Compound, Symmetry, Case, Method, Calculated smallest direct gap [eV]
B6 Ba2 Cd1 O12, R3̄, sheared by +3% between the [11̄00] and [0001] axes, HSE06@PBE, 6.377